Task: estimate the DFT-r2SCAN result for Mg4NiRhCo2Sb4 (#23).
Answer: net magnetization 0.25 μ_B/atom

Task: estimate the DFT-PBEsol result for MnRuGe (#194).
Answer: net magnetization 0.87 μ_B/atom

Task: estimate the DFT-PBEsol result for Ba6Re2N6O (#148) ((0001) biaxial strain, ε_∥ = +1.6%, ε_⊥ = 0) (remark: doubtful).
Answer: net magnetization 0.06 μ_B/atom

Q: What does DFT-HSE06 give for PtNi3 (#139)?
A: The net magnetization is 0.78 μ_B/atom.
In experiments on Ni0.75Pt0.25 (alloy), the saturation moment per atom is 0.44 μB.

Q: What does vdW-DF-C09 give for CsIrF6 (#166) (under uniaxial strain of +0.75% in the [0001] direction)?
A: The net magnetization is 0.25 μ_B/atom.

Task: estimate the PBEsol+SOC result for CsMnCl3 (Pm-3m).
Answer: net magnetization 0.00 μ_B/atom

Task: estimate the DFT (LDA) result for VMnPd6 (P4/mmm).
Answer: net magnetization 0.58 μ_B/atom

Q: What does LAK give for Cs3OsS4 (I4/mmm)?
A: The net magnetization is 0.12 μ_B/atom.